Calculated properties

hybrid DFT (HSE06) predicts that C substituting for O paired with Sn substituting for In (C_O–Sn_In) in cubic In2O3 (charge 0, spin 1/2, on the In site with 6 O at a mean 2.18 Å, about C1 symmetry, nucleus: In with 5 O at 2.14 to 2.43 Å and 1 C at 2.18 Å, 2.18 Å from the atom with the most spin) has a quadrupole coupling eQVzz/h of ¹¹⁵In of -265 MHz, a field-gradient asymmetry η of 0.27, a net spin on the atom (in its Voronoi cell) of -0.001 electrons, a net s spin on the atom (in its PAW sphere) of -0.008 electrons, a net p spin on the atom (in its PAW sphere) of -0.003 electrons and a net d spin on the atom (in its PAW sphere) of 0.004 electrons.
hybrid DFT (HSE06) predicts that N substituting for O paired with an In monovacancy (N_O–V_In) in InGaZnO4 [P2/m] (Ga and Zn ordered in rows, charge +1, spin 1/2, on the In site with 6 O at a mean 2.19 Å and the O site with 1 Ga and 3 In at a mean 2.15 Å, about C1 symmetry, nucleus: In with 6 O at 2.11 to 2.46 Å, 2.85 Å from the atom with the most spin) has a quadrupole coupling eQVzz/h of ¹¹⁵In of -269 MHz, a field-gradient asymmetry η of 0.88, a net spin on the atom (in its Voronoi cell) of 0.005 electrons, a net s spin on the atom (in its PAW sphere) of 0.002 electrons, a net p spin on the atom (in its PAW sphere) of 0.001 electrons and a net d spin on the atom (in its PAW sphere) of 0.002 electrons.